Computed values

An O atom (in C10H10O3Sc; bonded to C and O; accepting an H bond from O; one of 2 alike) of the adsorbed product of the step O-Sc(C5H5)2* + O3 → O-Sc(C5H5)(C5H5O3)* (earlier: ScCp3 binds at O-H and loses Cp as CpH) on α-cristobalite SiO₂(101) with 4.9 Q³ silanols/nm² (adsorption density 0.61 nm⁻²) was studied in HSE06 ΔSCF on r²SCAN+rVV10 geometries (remark: not checked against measurements; the product may have lower forms; less sure, as electrons probably drifted into a level that the hole pulls down), where its core-level O 1s binding-energy shift (relative to O bonded to O in gaseous O3) equals -2.82 eV.

The F–N complex (F_O–N_O) in ferroelectric orthorhombic HfO₂ (charge +1, spin 1/2, on the O site with 3 Hf at a mean 2.10 Å and the O site with 3 Hf at a mean 2.10 Å, about C1 symmetry, nucleus: O with 3 Hf at 2.03 to 2.17 Å, 2.63 Å from the atom with the most spin) was studied in DFT-HSE06 (remark: the electron may be partly the host's own), where its isotropic ¹⁷O hyperfine coupling a equals -16.5 MHz, its axial ¹⁷O hyperfine coupling b (A∥ = a + 2b) equals -7.85 MHz, its quadrupole coupling eQVzz/h of ¹⁷O equals 1.86 MHz, its field-gradient asymmetry η equals 0.26, its net spin on the atom (in its Voronoi cell) equals 0.045 electrons and its net s spin on the atom (in its PAW sphere) equals 0.002 electrons.